DFT-r2SCAN predicts that Ta8In (I4/mmm) has an average DOS within approximately ±0.2 eV of the Fermi level of 0.955 states/eV per atom.
Measurements on unstrained SiC (wurtzite, P63mc) find a static permittivity of 9.66 (six-layer hexagonal cell). DFT-PBEsol gives 21H-SiC (#156) (+1.5% biaxial strain in the (0001) plane) a static dielectric constant of 11.